Computed values

HSE06 gives TaVNb2O10 in Cm (at 5 GPa) (remark: doubtful: the cells may differ in a second way, such as a distortion that only some of them made, so their differences needn't come from the stated change) a calculated min. direct gap of 2.542 eV.

PET-OMAD-S (machine-learned potential) predicts that W6C5 in C2/m has a volume per atom of 10.7 Å^3/atom.